Simulation summary

Compound; Space group; System; Functional; Remark; Result; experimental value
Cu₃AlW₁₀Ti₂; Fmm2; -; HSE06; -; volume per atom 15.0 Å³ per atom; -
In₂Ti₄Hf₂C; I4/mmm; -; PET-OMAD-S (machine-learned potential); doubtful: it relaxed to a cell whose proportions differ from the given one's by over 8%; "elastic stiffness c44 58.66 GPa; Voigt-Reuss-Hill Poisson ratio ν_VRH 0.311; longitudinal sound velocity vl (polycrystalline) 4.705 km s⁻¹; polycrystalline transverse sound velocity 2.464 km s⁻¹; Debye temperature (elastic) 318.3 K"; -
Cu₂ScSi(0 0 1) surface; Cmcm; 9.5 Å thick layer; WC; -; electronic DOS in a window of about ±0.2 eV centered on the Fermi energy 0.299 states/eV per atom; -
BiSnSbTe₄; -; neutral Sn vacancy (site 2 of 2) in a sheet, 28-atom cell, chemical potentials of the pure elements; PBEsol; doubtful; energy of formation 1.53 eV; -
Na₂LiF₄; Fd3̄m; substitutional In on the Na site, dopant: In, 12.5%; r2SCAN; -; "lattice parameter along the a axis 8.889 Å; average of the 6 shortest interatomic distances from the doping site 2.090 Å; relative change in volume per atom -0.012 %"; -
ordered Ta₀.₆Nb₀.₄W; P2/m; -; r2SCAN; -; volume per atom 16.8 Å³ per atom; -
Cu2ZnGeTe4; I-42m; -; HSE12s; doubtful; theoretical widest gap in the density of states around EF 0.449 eV; -
In8PAs7; Cm; Fe substituting for In (site 5 of 8), 1 in 16; r2SCAN; -; substitution energy 1.53 eV; -
Al₂In₃N₃As₂; Cm; neutral Li interstitial, supercell size: 30 atoms; r2SCAN; -; displacement d_max of the most displaced host atom 0.162 Å; -
ringwoodite (Mg₂SiO₄); -; -; r2SCAN; -; electron effective mass m* 0.39 mₑ; -
AlIn₂Sc₃N₆; P2/m; neutral N vacancy (next to 2 In and 4 Sc), supercell size: 24 atoms; r2SCAN; -; "mean radial displacement of the defect's first coordination shell (positive outward) 0.003 Å; displacement d_max of the most displaced host atom 0.201 Å"; -
MgCa₄(1 0 1) surface; I4/m; 11.1 Å thick layer; HSE06; doubtful: it includes the strain energy of another functional's geometry; γ_surf 0.60 J/m^2; -
CaScSb; I4/mmm; -; SevenNet-0 (machine-learned potential); -; bulk modulus B0 45 GPa; -
CuPdIrTi(1 1 0) surface; F4̄3m; 6.4 Å thick layer; SevenNet-l3i5 (machine-learned potential); -; γ_surf 1.40 J/m^2; -
Cu₂UP₂O₁₀; C2/m; -; HSE06; doubtful; theoretical widest gap in the density of states around EF 3.823 eV; -
LuY₆LaSi₈; Cm; -; PBEsol; -; theoretical energy band gap 0.00 eV; -
Ga4SiGeSe2; I-4; -; vdW-DF3-opt1; doubtful: it includes the strain energy of another functional's geometry; mixing energy relative to Ga₂GeSe and Ga₂SiSe in the I4̄2d structure 0.429 meV atom⁻¹; -
Ga₁₂Mn(0 0 1) surface; Im3̄; 11.2 Å thick layer; HSE06; -; "electronic DOS in a window of about ±0.2 eV centered on the Fermi energy 0.284 states/eV per atom; spin polarization near EF -3.60 %; maximum site-projected spin moment 3.860 μB"; -
delafossite InCuO₂; -; substitutional Ru on the In site, sublattice concentration 1/7; r²SCAN50; -; "theoretical widest gap in the density of states around EF 5.102 eV; theoretical ε(lowest unoccupied) − ε(highest occupied) 5.102 eV; cell spin magnetic moment 1 μB; maximum site-projected spin moment 0.929 μB"; -
FeAsSe(1 0 0) surface; P2₁/c; 10.7 Å thick layer; r2SCAN; -; theoretical smallest direct gap 0.354 eV; bulk FeAsSe (arsenopyrite type, P21/c): band gap = 0.6 eV (ceramic, thermal gap, from data at 600-900 K, resistivity versus temperature)
K₂HTiF₇; P2₁/m; substitutional Bi on the Ti site, sublattice concentration 1/4; r²SCAN+D3(BJ); doubtful: it relaxed to a cell whose proportions differ from the given one's by over 8%; "cell spin magnetic moment 1 μB; maximum site-projected spin moment 0.175 μB"; -
Ca₅SrSeTe₅; Cm; -; revPBE0; doubtful: it includes the strain energy of another functional's geometry; mixing energy relative to Sr₆SeTe₅ and Ca₆SeTe₅ in the C2/m structure 4.909 meV atom⁻¹; -
InHf₂C(112̄0) surface; R3m; 4.9 Å thick layer; SevenNet-0 (machine-learned potential); -; γ_surf 1.81 J/m^2; -
Al₂GeSe; I4̄2d; -; PET-OMAD-S+D3(BJ) (machine-learned potential); -; formation enthalpy -0.26 eV per atom; -